Simulation summary

[r2SCAN+rVV10] α-cristobalite SiO2(101) with 4.9 single silanols per nm², band of the Si-O stretch of O bonded to Hf and Si (mixed with the symmetric Hf-O stretch of O bonded to Hf and Si; the higher in wavenumber of 2 such; one mode per cell) at the reacting site after the step Hf-O-H* + SiH3(NiPr2) → Hf-O-SiH3* + HNiPr2 (earlier: HfCl4 binds at O-H and loses Cl as HCl, then H2O replaces the grafted group's Cl with OH, releasing HCl (three times)), 1.6 nm² cell (remark: the product may have lower forms): average length of the bonds undergoing the stretching vibration = 1.622 angstrom, Cartesian interatomic force constant along the bond = 25.8 eV/Å², contribution of the assigned motion to the band = 58 %